## C4H5N3Se (P-1)
HSE06+D3(BJ) results
mean atomic volume: 11.1 Å³/atom

## Au2Cs4PAs (Amm2)
PBEsol results
compression modulus: 18 GPa

## calcium ruthenium lead oxide CaRuPb2O6 (R-3), under uniaxial strain of +3% in the [1-100] direction
PBEsol results
density of states within about 0.2 eV of the Fermi energy: 0.379 states/eV per atom
spin polarisation in the vicinity of the Fermi level: 26.92 %
largest on-site spin moment: 0.852 Bohr magnetons
E_strained − E_unstrained: 3.974 meV atom⁻¹
tension-positive uniaxial stress: 3.055 GPa

## Pd2Ba2SeS3 (C2)
r2SCAN results
theoretical band gap: 0.42 eV

## Sn3GeSi8 (Cm), under uniaxial strain of -2.25% in the [001] direction
r2SCAN results
cell parameter a: 11.24 angstrom
cell length b: 4.034 angstrom
length of lattice vector c: 13.21 angstrom
density: 3.624 g/cm^3
mean nearest-neighbour (NN) spacing: 2.411 angstrom
minimum first-shell distance around Sn: 2.505 angstrom

## cesium beryllium arsenide CsBe4As3 (P4/mmm)
r2SCAN results
theoretical band gap: 0.93 eV

## WMo2TiSe8 (P3m1)
LDA results
remark: doubtful: it includes the strain energy of another functional's geometry
heat of formation: -0.71 eV per atom

## Na2Se (Pn-3m), on the lattice of Ag2Se
TM results
electron effective mass: 0.26 m0

## SiO2 (C2/m)
RPA@r²SCAN results
heat of formation: -2.89 eV per atom
lab value: SiO2 (alpha quartz, P3121): formation enthalpy = -910.7 kJ/mol (single crystal, 298.15 K)

## calcium chromium cobalt carbide CaCrCoC2 (I-4m2), parallel spin configuration
r²SCAN-L results
theoretical band gap: 0.00 eV

## calcium palladium fluoride CaPdF5 (Immm)
LDA results
remark: doubtful: it includes the strain energy of another functional's geometry
heat of formation: -2.63 eV per atom

## Ga3B2SbN3As3 (P31m), at 3 GPa
PET-OMat-S (machine-learned potential) results
mean atomic volume: 14.8 Å³/atom